DFT results

HBr on clean C54-TiSi2(001), adsorbed as the whole molecule, 0.64 per square nanometre; r2SCAN+rVV10 (remark: the thin slab distorts; the surface is metastable, as it has a lower form; at best metastable, as a reacted form is lower in r2SCAN+rVV10); d_min(Br_ads-Ti_surf): 2.76 Å; largest change in Br-H bond length on adsorption: 0.020 Å